NpSi in P21/m, +1.5% biaxial strain in the (100) plane by PBEsol (remark: doubtful: this method may have relaxed the cell to another structure than the given one) → first-shell Np bond distance (max.) 3.058 angstrom
KNp2Te6 in Immm, biaxially strained by +1% in the (001) plane by PBEsol → first-shell Np bond distance (max.) 3.170 angstrom, out-of-plane strain normal to (001) -0.978 %